{"compound": "Pt12Cu3Ga", "space_group": "P4/mmm, #123", "method": "r²SCAN", "states at Fermi level with spin-orbit coupling [per eV per atom]": 0.83}